Calculated properties

HSE06 predicts that Mn at the Hf position in monoclinic HfO2 (overall spin moment 4 μB when the defect charge is +1, 3 μB when it is 0) (remark: the spin is unsure; the host also self-traps holes; from an extrapolated curve; such barriers missed their lab check, and real ones can be far lower) has a classical hole capture barrier at charge 0 from the configuration coordinate diagram of 0.06 eV and a non-radiative hole-capture barrier by Marcus theory, starting from charge state 0 of 0.07 eV.
r2SCAN predicts that B at the Ga position in wurtzite GaN (overall spin moment 1 μB when the defect charge is +1, 0 μB when it is 0) (remark: one charge would lose its carrier to a band; such barriers missed their lab check, and real ones can be far lower) has a classical e⁻ capture barrier (CCD curve crossing, q_initial = +1) of 2.13 eV.
DD-r²SCAN gives Pb at the Si position in β-Si3N4 in P63/m, hexagonal (overall spin moment 1 μB when the defect charge is -1, 0 μB when it is -2) (remark: one charge is never the lowest (negative U); it has rearranged away from the named sites; one vibration describes it poorly; from an extrapolated curve; such barriers missed their lab check, and real ones can be far lower) a classical hole capture barrier at charge -2 from the configuration coordinate diagram of 2.30 eV.
HISS gives interstitial Nb in diamond cubic Si in Fd-3m (net spin 3 μB at charge +2 and 2 μB at charge +1) (remark: from an extrapolated curve; such barriers missed their lab check, and real ones can be far lower) a classical e⁻ capture barrier (CCD curve crossing, q_initial = +2) of 1.78 eV.